{"compound": "SnCaO2S", "space_group": "P4mm", "method": "LAK", "mean electron mass [electron masses]": 0.22}
{"compound": "CdK4As2", "space_group": "R-3m", "system": "at 6 GPa", "method": "GGA-PBEsol", "mean electron mass [electron masses]": 0.26}
{"compound": "Sc2SnSe3S", "space_group": "Cm", "method": "r²SCAN", "mean electron mass [electron masses]": 0.40}
{"compound": "AlPbAgTe3", "space_group": "Cm", "method": "PBEsol+U", "remark": "doubtful", "mean electron mass [electron masses]": 0.26}